| crystal | symmetry | case | method | result |
|---|---|---|---|---|
| Ta2RuNiSi2(11-20) | No. 160 | film thickness 8.1 Å | r2SCAN meta-GGA | surface energy 2.59 J m-2 |
| Sr4In2Ga | No. 166 | - | HSE06 hybrid DFT | calculated band gap 0.00 eV |
| TlAlPo2 | No. 140 | - | r2SCAN meta-GGA | atomic volume 34.0 Å³ per atom |
| Ti3Ir3Si2Ge | No. 174 | - | DFT (PBEsol) | density of states N(E) averaged over approximately E_F ± 0.4 eV 0.676 states/eV per atom |